Simulation summary

a-Al2O3/a-InGa3Zn2O8 stack, O atom (bonded to 3 Al at 1.79 to 1.86 Å; 1.2 Å into the amorphous Al2O3 from the interface) in a stack by r2SCAN ΔSCF on HSE06 geometries (remark: atoms' shifts narrowly missed their lab check; one small model of the interface) → core-level O 1s binding-energy shift (relative to the mean line inside the amorphous Al2O3) 0.30 eV
amorphous 2:1:3 indium-gallium-zinc oxide, Ga atom (bonded to 5 O at 1.89 to 2.07 Å), defect-free, quenched sample 5 by HSE06 on r2SCAN geometries (remark: such values missed their lab check; a learned potential made the glass) → quadrupole coupling C_Q of ⁷¹Ga 10.4 MHz
gaseous TiCl2(NH2)2, name: diamidodichlorotitanium by G0W0@ωB97X-D3(BJ)//ωB97X-D3(BJ) (remark: not checked against measurements) → binding energy of occupied level 1 (counted from the highest, with levels of like energy grouped) 10.2 eV, binding energy of occupied level 2 (counted from the highest, with levels of like energy grouped) 10.7 eV, binding energy of occupied level 3 (counted from the highest, with levels of like energy grouped) 11.4 eV, binding energy of occupied level 4 (counted from the highest, with levels of like energy grouped) 11.8 eV, binding energy of occupied level 5 (counted from the highest, with levels of like energy grouped) 11.9 eV, binding energy of occupied level 6 (counted from the highest, with levels of like energy grouped) 12.1 eV
substrate-free HfO2 film 6 cation layers thick, cut parallel to the (-111) plane of the monoclinic P21/c crystal, bare, doped with 2 Y for Hf and 1 O vacancy per 44 Å² cell, dopants in the middle layers by PBEsol on r2SCAN+rVV10 geometries (remark: not checked against measurements) → solution energy (taking up bixbyite Y2O3 and giving off monoclinic HfO2) 0.768 eV per Y, magnitude of the change on doping in the vacuum-level step 0.47 eV
tetragonal STO (#140), Al–F defect pair (Al_Ti–F_O), charge +1, spin 1/2, on the O site with 4 Sr and 2 Ti at a mean 2.49 Å, about C1 symmetry, nucleus: Sr with 11 O at 2.68 to 2.82 Å and 1 F at 2.94 Å, 2.72 Å from the atom with the most spin by r2SCAN on HSE06 geometries (remark: some of the distortion may be the host's own; the isotropic part lacks core polarization) → isotropic ⁸⁷Sr hyperfine coupling a 5.47 MHz, axial ⁸⁷Sr hyperfine coupling b (A∥ = a + 2b) 0.27 MHz
gaseous VCl3(OtBu), name: (tert-butoxo)trichlorovanadium by binary-encounter-Bethe (BEB) theory on G0W0 levels//ωB97X-D3(BJ) (remark: not checked against measurements) → total electron-impact ionization cross section at 70 eV 26.3 Å², total electron-impact ionization cross section at 100 eV 25.7 Å², total electron-impact ionization cross section at 200 eV 20.5 Å², total electron-impact ionization cross section at 500 eV 12.1 Å², total electron-impact ionization cross section at 1000 eV 7.33 Å²
Si–Si bond rupture on H₂O attack in aqueous medium (silicon represented by the cluster SiH(SiH3)2–SiH3), 1 further explicit water, in pure water, direct path with no adduct by ωB97M-V/SMD//B3LYP-D4 (remark: this method missed its lab check) → Gibbs energy of the reactant complex relative to the separated reactants (25 °C) 19.5 kJ/mol, Gibbs energy of the product complex relative to the separated reactants (25 °C) -31.5 kJ/mol
amorphous In-Ga oxide (In:Ga = 3:1), In atom (bonded to 6 O at 2.05 to 2.45 Å), defect-free, quenched sample 7 by HSE06 on r2SCAN geometries (remark: such values missed their lab check, which had only other elements; a learned potential made the glass) → quadrupole coupling C_Q of ¹¹⁵In -239 MHz
C-type yttria, Co at the Y position, charge +2, spin 3, on the Y site with 6 O at a mean 2.28 Å, about C1 symmetry, nucleus: Co with 4 O at 1.83 to 1.85 Å, part of the defect and with the most spin by DD-PBE0 on HSE06 geometries (remark: not checked against measurements; a lower, rearranged state exists; the sign means little, as η is near 1) → quadrupole coupling eQVzz/h of ⁵⁹Co 39.3 MHz
cleavage of the Si–N bond of the silicon nitride cluster model Si(OH)3-NHSiH3 by H3PO4 in aqueous solution, 6 further explicit waters, etchant at 1 mol/L, associative path by LC-ωPBE-D3(BJ)/SMD//B3LYP-D4 (remark: this method missed its lab check; the change with temperature is unreliable; ωB97M-V's Si-N barriers are far below those from measured etch rates) → log10 of the Eyring rate per bond in s⁻¹ (80 °C, 1 mol/L of etchant) 5.5, log10 of the Eyring rate per bond in s⁻¹ (160 °C, 1 mol/L of etchant) 4.9
amorphous 3:1:1 indium-gallium-zinc oxide, In atom (bonded to 5 O; 3.00 Å from the defect) at interstitial H (charge -1; as H on metal; nearest metals In at 1.8 Å, In at 2.3 Å, In at 2.7 Å, In at 3.0 Å and Ga at 3.2 Å) by LAK on r2SCAN geometries (remark: such values missed their lab check, which had only other elements; a learned potential made the glass; usually not the lowest form at this charge) → quadrupole coupling C_Q of ¹¹⁵In 104 MHz
fourth transition state in the aqueous cleavage of the Si-Si bond of SiH3-SiH3 (a cluster model of silicon) by F⁻, 1 further explicit water, etchant at 1 mol/L, associative path; at this point: H transfer by B3LYP-D4/C-PCM → Si-Si distance (bond to the leaving group) 4.298 Å, magnitude of the imaginary frequency 898 cm-1
CH3CH2I* → CH2CH2I* + H* on Ru(0001) precovered with 2.9 tmm nm⁻², 1.02 nm² cell, tmm: trimethylenemethane by rev-vdW-DF2 (remark: this method missed its lab check on clean surfaces' barriers; it binds differently on the clean surface; the clean surface's value is doubtful; further bonds break past the saddle) → energy of the transition state less that on the clean surface, both relative to the gas 1.84 eV
the reactant complex of the gas-phase ligand exchange SiH2Br2 + AlH3 → SiH3Br + AlH2Br, singlet by ωB97X-D3(BJ) → Si-Br distance (bond that the reaction breaks) 2.25 Å, Si-Br Mayer bond order (bond that the reaction breaks) 0.99, Al-H distance (bond that the reaction breaks) 1.60 Å, Al-H Mayer bond order (bond that the reaction breaks) 0.84, Si-H distance (bond that the reaction forms) 2.55 Å, Si-H Mayer bond order (bond that the reaction forms) 0.10
OsSi (osmium monosilicide) (#221), freestanding 1.52-nm-diameter nanowire oriented along the [100] direction, 42 atoms per repeat, as Os21Si21 by r2SCAN → share of the bulk's bonds lost in the ideal cut (bonds of up to 3.05 Å) 17 %, share of undercoordinated atoms in the ideal cut 57 %
(0001)-oriented β-Si3N4 with 6.0 NH2 and 6.0 NH surface species per nm², band of the twist of CH2 bonded to C and N (mixed with the rock of CH3 bonded to C; one mode per cell) at the reacting site after the step N-Hf(NH2)(NEtMe)2* + NH3 → N-Hf(NH2)2(NEtMe)* + HNEtMe (earlier: Hf(NEtMe)4 binds at N-H and loses NEtMe as HNEtMe, then NH3 replaces the grafted group's NEtMe with NH2, releasing HNEtMe), 1.5 nm² cell by r2SCAN+rVV10 (remark: such values missed their lab check in r2SCAN+rVV10; the product may have lower forms) → harmonic wavenumber 1292 cm-1